CdTe (F-43m) with N on 3.12% of the Te sites (4.5×10²⁰ cm⁻³), periodic array of neutral dopants, at the undoped r2SCAN+rVV10 lattice, no spin-orbit coupling by r2SCAN (remark: not checked against measurements) -> energy of the VBM above the Fermi level for the undoped host at the same hole concentration, assuming rigid bands 0.126 eV, rigid-band density of states at the Fermi level of the undoped host at the same hole concentration 5.4e+21 per eV per cm³
Mg-doped AlP (F-43m, 3.8×10²⁰ cm⁻³, 1.56% of Al sites substituted), periodic array of neutral dopants, at the undoped r2SCAN lattice, no spin-orbit coupling by r2SCAN (remark: not checked against measurements) -> energy of the VBM above the Fermi level for the undoped host at the same hole concentration, assuming rigid bands 0.080 eV, rigid-band density of states at the Fermi level of the undoped host at the same hole concentration 6.9e+21 per eV per cm³
Li-substituted ZnSe (F-43m, Zn-site dopant fraction 6.25%, dopant concentration 1.4×10²¹ cm⁻³), periodic array of neutral dopants, at the undoped r2SCAN lattice, no spin-orbit coupling by LAK on r2SCAN geometries (remark: not checked against measurements) -> energy of the VBM above the Fermi level for the undoped host at the same hole concentration, assuming rigid bands 0.220 eV, rigid-band density of states at the Fermi level of the undoped host at the same hole concentration 9.7e+21 per eV per cm³
N-doped CdTe (F-43m, 2.3×10²⁰ cm⁻³, 1.56% of Te sites substituted), periodic array of neutral dopants, at the undoped r2SCAN+rVV10 lattice, no spin-orbit coupling by LAK on r2SCAN geometries (remark: not checked against measurements) -> energy of the VBM above the Fermi level for the undoped host at the same hole concentration, assuming rigid bands 0.080 eV, rigid-band density of states at the Fermi level of the undoped host at the same hole concentration 4.3e+21 per eV per cm³
V-doped Ge (Fd-3m, 3.12 at.% substitutional V, 1.4×10²¹ cm⁻³), periodic array of neutral dopants, at the undoped r2SCAN lattice, no spin-orbit coupling, conduction band edge taken at L by r2SCAN (remark: not checked against measurements) -> energy of the VBM above the Fermi level for the undoped host at the same hole concentration, assuming rigid bands 0.495 eV, rigid-band density of states at the Fermi level of the undoped host at the same hole concentration 4.8e+21 per eV per cm³
Ge-doped GaP (F-43m, 7.7×10²⁰ cm⁻³, 3.12% of P sites substituted), periodic array of neutral dopants, at the undoped r2SCAN lattice, no spin-orbit coupling by TASK on r2SCAN geometries (remark: not checked against measurements) -> energy of the VBM above the Fermi level for the undoped host at the same hole concentration, assuming rigid bands 0.229 eV, rigid-band density of states at the Fermi level of the undoped host at the same hole concentration 5.2e+21 per eV per cm³
Be-doped AlAs (F-43m, 6.8×10²⁰ cm⁻³, 3.12% of Al sites substituted), periodic array of neutral dopants, at the undoped r2SCAN lattice, no spin-orbit coupling by TASK on r2SCAN geometries (remark: not checked against measurements) -> energy of the VBM above the Fermi level for the undoped host at the same hole concentration, assuming rigid bands 0.145 eV, rigid-band density of states at the Fermi level of the undoped host at the same hole concentration 6.9e+21 per eV per cm³
Zn-doped AlP (F-43m, 7.6×10²⁰ cm⁻³, 3.12% of Al sites substituted), periodic array of neutral dopants, at the undoped r2SCAN lattice, no spin-orbit coupling by r2SCAN (remark: not checked against measurements) -> energy of the VBM above the Fermi level for the undoped host at the same hole concentration, assuming rigid bands 0.129 eV, rigid-band density of states at the Fermi level of the undoped host at the same hole concentration 8.5e+21 per eV per cm³
Ge-doped InSb (F-43m, 4.5×10²⁰ cm⁻³, 3.12% of Sb sites substituted), periodic array of neutral dopants, at the undoped r2SCAN+rVV10 lattice, no spin-orbit coupling by LAK on r2SCAN geometries (remark: not checked against measurements) -> energy of the VBM above the Fermi level for the undoped host at the same hole concentration, assuming rigid bands 0.198 eV, rigid-band density of states at the Fermi level of the undoped host at the same hole concentration 3.6e+21 per eV per cm³
P-doped ZnSe (F-43m, 3.4×10²⁰ cm⁻³, 1.56% of Se sites substituted), periodic array of neutral dopants, at the undoped r2SCAN lattice, no spin-orbit coupling by TASK on r2SCAN geometries (remark: not checked against measurements) -> energy of the VBM above the Fermi level for the undoped host at the same hole concentration, assuming rigid bands 0.092 eV, rigid-band density of states at the Fermi level of the undoped host at the same hole concentration 5.7e+21 per eV per cm³
Ge-substituted BP (F-43m, P-site dopant fraction 6.25%, dopant concentration 2.7×10²¹ cm⁻³), periodic array of neutral dopants, at the undoped r2SCAN lattice, no spin-orbit coupling by TASK on r2SCAN geometries (remark: not checked against measurements) -> penetration of the Fermi level into the valence band of the impurity-free host with as many holes in a uniform negative background 0.622 eV
cubic BN (F-43m) with C on 3.12% of the N sites (2.7×10²¹ cm⁻³), periodic array of neutral dopants, at the undoped r2SCAN lattice, site symmetry -43m, no spin-orbit coupling by HSE06 on r2SCAN geometries (remark: not checked against measurements; another form is close in energy, and other methods may prefer it) -> E_VBM − EF 0.275 eV, energy difference between the conduction band edge and the Fermi level (Ec − EF) 5.718 eV
CdTe (F-43m) with Li on 6.25% of the Cd sites (9.0×10²⁰ cm⁻³), periodic array of neutral dopants, at the undoped r2SCAN+rVV10 lattice, no spin-orbit coupling by TASK on r2SCAN geometries (remark: not checked against measurements) -> E_VBM − EF 0.186 eV, energy difference between the conduction band edge and the Fermi level (Ec − EF) 2.319 eV
InAlP2:Zn (P-4m2, [Zn] = 3.4×10²⁰ cm⁻³, 3.12% of Al sites), ordered alloy, periodic array of neutral dopants, at the undoped r2SCAN lattice, no spin-orbit coupling by TASK on r2SCAN geometries (remark: not checked against measurements) -> E_VBM − EF 0.144 eV, energy difference between the conduction band edge and the Fermi level (Ec − EF) 2.689 eV
Hg-substituted InAs (F-43m, In-site dopant fraction 6.25%, dopant concentration 1.1×10²¹ cm⁻³), periodic array of neutral dopants, at the undoped r2SCAN+rVV10 lattice, no spin-orbit coupling by TASK on r2SCAN geometries (remark: not checked against measurements) -> penetration of the Fermi level into the valence band of the impurity-free host with as many holes in a uniform negative background 0.290 eV
Si-doped BP (F-43m, 6.7×10²⁰ cm⁻³, 1.56% of P sites substituted), periodic array of neutral dopants, at the undoped r2SCAN lattice, no spin-orbit coupling by HSE06 on r2SCAN geometries (remark: not checked against measurements) -> E_VBM − EF 0.222 eV, energy difference between the conduction band edge and the Fermi level (Ec − EF) 2.082 eV
Ge-substituted AlSb (F-43m, Sb-site dopant fraction 6.25%, dopant concentration 1.1×10²¹ cm⁻³), periodic array of neutral dopants, at the undoped r2SCAN+rVV10 lattice, no spin-orbit coupling by r2SCAN (remark: not checked against measurements) -> penetration of the Fermi level into the valence band of the impurity-free host with as many holes in a uniform negative background 0.271 eV